{"compound": "dicobalt hexacarbonyl tert-butylacetylene adsorbed on Si(100)-(2×1), with one NH2 and one H on each dimer, and every NH2 on the same side of the row", "system": "coverage 0.42 per nm², intact", "method": "r2SCAN+rVV10", "minimum nonbonded H(ads)···N(surf) distance [Å]": 2.52, "largest Δd(Co-C) on adsorption [Å]": 0.011}